At the PET-OMAD-S (machine-learned potential) level, a Ge-on-Sb substitution (GeSb) in Al$_6$P$_5$Sb (C2) (site fraction 1/4) shows a substitution energy E$_{sub}$ of 0.85 eV. At the GGA-PBEsol level, the (100) facet of intermetallic Ag$_4$Cu (Cmcm) (5.9-Å-thick slab) shows an E$_{vac}$ − E$_F$ of 4.44 eV. At the PET-OMat-S (machine-learned potential) level, Sc$_4$SbTe$_3$S (Cm) shows a ΔH$_f$ of -1.28 eV per atom. According to HSE, the (11-20) surface of Co3PtNi2 (P3m1) (3.8 Å film) (remark: doubtful: it includes the strain energy of another functional's geometry) has a surface energy of 1.67 J m⁻². At the HSE level, a Si-on-B substitution (SiB) (site 2 of 2) in Ba$_5$B$_4$O$_{10}$F$_2$ (C2/c) (site fraction 1/8) shows a unit cell dimension a of 21.02 Å, a cell parameter along the b axis of 7.050 Å, a c of 8.890 Å, a ⟨d$_{NN}$⟩ (dopant site, 3-fold coordination) of 1.630 Å and a per-atom volume change ΔV/V$_0$ of 2.989 %. According to HSE, the (110) surface of YTaO4 (Pmn21) (9.7 Å film) (remark: doubtful: the cells may differ in a second way, such as a distortion that only some of them made, so their differences needn't come from the stated change) has an average nearest-neighbor distance of 1.981 Å and a minimum nearest-neighbour distance of 1.823 Å. According to GGA-PBEsol, ordered MgSe$_{0.5}$Te$_{0.5}$ (R$\bar{3}$m) has a V/N of 23.0 Å3/atom. According to r2SCAN+SOC, the (10$\bar{1}$0) facet of Hf$_3$Ti$_3$Ge$_2$Si (P$\bar{6}$2m) (12.1-Å-thick slab) has an E$_{vac}$ − E$_F$ of 3.79 eV. According to GGA-PBEsol, neutral Fe on the Ni site (FeNi) in intermetallic Zr$_2$Fe$_3$Ni (R$\bar{3}$m) (24-atom supercell) (remark: not the ground state) has a mean outward relaxation of the nearest neighbours around the defect of -0.013 Å and a largest displacement of a host atom of 0.019 Å. According to HSE, HCuOF (P21/c) has a theoretical largest energy gap near the Fermi level of 4.219 eV, a theoretical E$_{gap}$ (HOMO-LUMO) of 4.219 eV and a maximum local spin moment of 0.796 Bohr magnetons. According to SCAN+rVV10, a Ti-on-Zn substitution (TiZn) (site 1 of 3) in alpha-Zn$_3$P$_2$ (site fraction 1/24) has a theoretical largest energy gap near the Fermi level of 0.237 eV and a theoretical E$_{gap}$ (HOMO-LUMO) of 0.000 eV. Experimentally, undoped Zn3P2 (tetragonal, P42/nmc) has a band gap of 1.5 eV (direct). According to WC, Sr$_2$ZnAsSb (Cmc2$_1$) has a ΔH$_f$ of -0.96 eV per atom. At the rev-vdW-DF2 level, MgHg2S3 (Cmc21) shows a theoretical E$_g$ (direct) of 0.690 eV. According to r²SCAN, a (101) slab of intermetallic Ta$_5$Nb$_2$ (≈10-Å-thick layer, film plane {710} in the underlying cubic frame, outermost Ta exchanged for V) has a density of states N(E) averaged over approximately E$_F$ ± 0.2 eV of 1.032 states/eV per atom. According to GGA-PBEsol, the (101) facet of intermetallic MgZr$_3$Co$_2$ (P4/mmm) (11.8-Å-thick slab) has a theoretical VBM–CBM gap of 0.00 eV. At the MS0 level, ZrCoGe (zirconium cobalt germanide) (P4/nmm) (remark: doubtful: it includes the strain energy of another functional's geometry) shows a ΔH$_f$ of -0.78 eV per atom. At the HSE level, Ni substituting for Al (site 2 of 4) in Sr2Ga3Al5 (C222) (1 in 15) shows a density of states N(E) averaged over approximately E$_F$ ± 0.4 eV of 0.205 states/eV per atom. According to GGA-PBEsol, intermetallic Ni$_3$In$_2$ (P6$_3$/mmc) has a density of states N(E) averaged over approximately E$_F$ ± 0.4 eV of 0.622 states/eV per atom, a Voigt–Reuss–Hill shear modulus of 59.65 GPa, a Hill-averaged Young's modulus of 154.4 GPa, a second-order elastic constant C$_{11}$ of 227.7 GPa, a second-order elastic constant C$_{12}$ of 107.0 GPa and a second-order elastic constant C$_{13}$ of 57.91 GPa. At the HSE12 level, a Li-on-vanadium substitution (Li$_\text{V}$) in trirutile Ta$_2$VO$_6$ (site fraction 1/4) (remark: not the ground state; doubtful: the cell's symmetry or starting geometry may have kept it from a lower structure) shows a theoretical largest energy gap near the Fermi level of 1.064 eV and a theoretical E$_{gap}$ (HOMO-LUMO) of 0.000 eV. At the r²SCAN level, a P-on-Te substitution (PTe) in GaBiTe$_2$ (gallium bismuth telluride) (R$\bar{3}$m) (site fraction 1/14) (remark: doubtful) shows a substitution energy E$_{sub}$ of 0.64 eV. According to r2SCAN+SOC, the (100) facet of Pd$_8$GaTe$_2$ (palladium gallium telluride) (P$\bar{1}$) (8.1-Å-thick slab) (remark: doubtful: it includes the strain energy of another functional's geometry) has a surface energy of 1.02 J m⁻². At the PET-OMat-S (machine-learned potential) level, the (0001) facet of intermetallic RhZn$_2$Ga (P6$_3$/mmc) (15.8-Å-thick slab) shows a surface energy of 0.94 J m⁻². At the HSEsol level, the (010) facet of MgCd$_2$Se$_3$ (magnesium cadmium selenide) (Imm2) (19.2-Å-thick slab) shows an electron affinity (EA) of 4.33 eV. At the GGA-PBEsol level, Zn$_3$Al$_2$Sn$_3$N$_8$ (zinc aluminum tin nitride) (Pm) shows a density of states N(E) averaged over approximately E$_F$ ± 0.4 eV of 0.119 states/eV per atom. According to PET-OMAD-S (machine-learned potential), the (001) surface of Zn2ZrGe2 (Cmcm) (3.8 Å film) has a surface energy of 1.31 J m⁻². According to BEEF-vdW, the (001) facet of intermetallic Hf$_5$NbRu$_6$ (Immm) (20.3-Å-thick slab) has a theoretical VBM–CBM gap of 0.00 eV. At the rev-vdW-DF2 level, SnTaVS$_6$ (tin tantalum vanadium sulfide) (Cm) shows a V/N of 20.0 Å3/atom. According to HSE, the (10-11) surface of TiIr3 (P63/mmc) (9.6 Å film) (remark: doubtful: it includes the strain energy of another functional's geometry) has a surface energy of 3.14 J m⁻². According to GGA-PBEsol, the (10$\bar{1}$1) facet of Li$_2$CeN$_2$ (lithium cerium nitride) (P$\bar{3}$m1) (10.7-Å-thick slab) has an ionization potential (IP) of 3.22 eV. At the r2SCAN+D3(BJ)-ATM level, the (010) facet of ScBi$_2$S$_4$Cl (C2/m) (7.8-Å-thick slab) (remark: doubtful: it includes the strain energy of another functional's geometry) shows a surface energy of 0.57 J m⁻². At the BEEF-vdW level, the (11$\bar{2}$0) facet of KZnP (potassium zinc phosphide) (P6$_3$/mmc) (8.1-Å-thick slab) (remark: doubtful: it includes the strain energy of another functional's geometry) shows a surface energy of 0.52 J m⁻². According to SOGGA, a Ti-on-Hf substitution (TiHf) (site 2 of 2) in intermetallic Hf$_2$Pt$_3$Ni$_3$ (P6$_3$/mmc) (site fraction 1/12) has a density of states N(E) averaged over approximately E$_F$ ± 0.4 eV of 0.232 states/eV per atom.